{"formula": "Cu4KAsS4", "sg": "P2_1, No. 4", "case": "S-site vacancy, on the 2a site, fractional coordinates 0.34, 0.44, 0.95", "xc": "HSE06", "remark": "further charges may be stable", "(0/+) level relative to the valence band maximum [eV]": 0.65, "(0/+) level's depth below the conduction band minimum [eV]": 1.60}
{"formula": "Al3InAs4", "sg": "P-43m, No. 215", "case": "As-on-Al antisite", "xc": "HSE06", "(+/2+) level relative to the valence band maximum [eV]": 0.63, "(+/2+) level's depth below the conduction band minimum [eV]": 1.55, "(0/+) level relative to the valence band maximum [eV]": 1.03, "(0/+) level's depth below the conduction band minimum [eV]": 1.14, "(-/0) level relative to the valence band maximum [eV]": 2.08, "(-/0) level's depth below the conduction band minimum [eV]": 0.10}
{"formula": "ZrHfO4", "sg": "Pc, No. 7", "case": "Sc-Al pair (Sc_Hf–Al_Zr), ordered alloy", "xc": "PBE0", "remark": "the host may rearrange around Al_Zr–Sc_Hf(0); Al_Zr–Sc_Hf can rearrange into a lower defect", "(2-/0) level relative to the valence band maximum [eV]": 1.88}
{"formula": "Cd3HgSe4", "sg": "P-43m, No. 215", "case": "In dopant on a Cd site", "xc": "DD-RSH-CAM", "(0/+) level relative to the valence band maximum [eV]": 1.44, "(0/+) level's depth below the conduction band minimum [eV]": 0.00}
{"formula": "Mg2Si2As3P", "sg": "C2, No. 5", "case": "O dopant on a P site", "xc": "r²SCAN with HSE06 band edges", "(0/+) level relative to the valence band maximum [eV]": 0.94, "(0/+) level's depth below the conduction band minimum [eV]": 0.89, "(-/0) level relative to the valence band maximum [eV]": 1.21, "(-/0) level's depth below the conduction band minimum [eV]": 0.62}
{"formula": "Bi6O8S", "sg": "R-3", "case": "O vacancy, site 6c at 0 0 0.4", "xc": "HSE06", "remark": "further charges may be stable; The perfect crystal gains by a distortion that a defect or a carrier set off in another calculation, so it is probably unstable at 0 K, and these numbers are for the undistorted form", "(0/2+) level relative to the valence band maximum [eV]": 2.39, "(0/2+) level's depth below the conduction band minimum [eV]": 0.51}
{"formula": "TmOI", "sg": "P4/nmm, No. 129", "case": "Tm-site vacancy", "xc": "HSE06", "remark": "4f levels left out", "(3-/2-) level relative to the valence band maximum [eV]": 0.80, "(3-/2-) level's depth below the conduction band minimum [eV]": 3.48}
{"formula": "Mg2GeS4", "sg": "Pnma, No. 62", "case": "H at an interstitial site", "xc": "r²SCAN with HSE06 band edges", "(-/+) level relative to the valence band maximum [eV]": 2.29, "(-/+) level's depth below the conduction band minimum [eV]": 1.20}